DFT results

Task: estimate the r²SCAN+rVV10 result for Ga2GeSe6 (space group No. 15).
Answer: average partial charge on gallium by Bader partitioning 1.05 e, average partial charge on germanium by Bader partitioning 1.01 e and average partial charge on selenium by Bader partitioning -0.52 e

Q: What does r²SCAN give for Sr3YIr8 (space group No. 160)?
A: The average partial charge on strontium by Bader partitioning is 1.32 e, the average partial charge on yttrium by Bader partitioning is 1.80 e and the average partial charge on iridium by Bader partitioning is -0.72 e.

Q: What does r²SCAN give for Pd6AuZn (space group No. 123)?
A: The average partial charge on palladium by Bader partitioning is -0.07 e, the average partial charge on gold by Bader partitioning is -0.16 e and the average partial charge on zinc by Bader partitioning is 0.59 e.

Q: What does r²SCAN+U give for cubic Ni3B7O13Cl?
A: The average partial charge on nickel by Bader partitioning is 1.40 e, the average partial charge on boron by Bader partitioning is 2.44 e, the average partial charge on oxygen by Bader partitioning is -1.58 e and the average partial charge on chlorine by Bader partitioning is -0.71 e.

Q: What does r²SCAN give for KSb(CO3)2 (space group No. 15)?
A: The average partial charge on potassium by Bader partitioning is 0.90 e, the average partial charge on antimony by Bader partitioning is 2.07 e, the average partial charge on carbon by Bader partitioning is 2.32 e and the average partial charge on oxygen by Bader partitioning is -1.27 e.

Task: estimate the r²SCAN result for ZnGa4Bi (space group C2/m).
Answer: average partial charge on zinc by Bader partitioning 0.10 e, average partial charge on gallium by Bader partitioning -0.02 e and average partial charge on bismuth by Bader partitioning -0.04 e

Q: What does r²SCAN give for Y6Pt2Se3S (space group No. 12)?
A: The average partial charge on yttrium by Bader partitioning is 1.80 e, the average partial charge on platinum by Bader partitioning is -2.37 e, the average partial charge on selenium by Bader partitioning is -1.50 e and the average partial charge on sulfur by Bader partitioning is -1.57 e.

Q: What does r²SCAN give for Ca3Pd4Ge4 (space group No. 71)?
A: The average partial charge on calcium by Bader partitioning is 1.45 e, the average partial charge on palladium by Bader partitioning is -0.78 e and the average partial charge on germanium by Bader partitioning is -0.30 e.